Calculated properties

γ-TeO2 in P212121, P substituting for O (next to 1 Te), 1 in 16
functional: r2SCAN meta-GGA
total magnetization of the cell: 1 μ_B
largest local magnetic moment (spin contribution): 0.529 μ_B

trirutile Ta2VO6, Co incorporated on the Ta sublattice (Co_Ta), 1 in 8
functional: DFT (PBEsol)
remark: not the ground state
total magnetization of the cell: 10 μ_B
largest local magnetic moment (spin contribution): 1.670 μ_B

ZnTiN2 (zinc titanium nitride) in I-42d, C incorporated on the N sublattice (CN), 1 in 16
functional: r2SCAN+D3(BJ)-ATM
total magnetization of the cell: 1 μ_B
largest local magnetic moment (spin contribution): 0.386 μ_B

spinel nickel germanate, Be incorporated on the Ni sublattice (BeNi), 1 in 8
functional: r2SCAN meta-GGA
total magnetization of the cell: 14 μ_B
largest local magnetic moment (spin contribution): 1.672 μ_B

α-zinc orthovanadate, Fe incorporated on the vanadium sublattice (Fe_V), 1 in 4
functional: mBEEF
total magnetization of the cell: 3 μ_B
largest local magnetic moment (spin contribution): 2.082 μ_B

Cs4 Fe1 O3 in P-1, neutral O self-interstitial (O_i), 32-atom cell
functional: r2SCAN meta-GGA
total magnetization of the cell: 16 μ_B
largest local magnetic moment (spin contribution): 3.734 μ_B

Hf3Ge3N8 in C2, Al substituting for Ge (site 1 of 2), 1 in 6
functional: DFT (PBEsol)
total magnetization of the cell: 0.936 μ_B
largest local magnetic moment (spin contribution): 0.117 μ_B

Ba6 S5 Te1 in C2/m, P incorporated on the Te sublattice (PTe), 1 in 4
functional: r2SCAN+D3(BJ)-ATM
total magnetization of the cell: 1 μ_B
largest local magnetic moment (spin contribution): 0.714 μ_B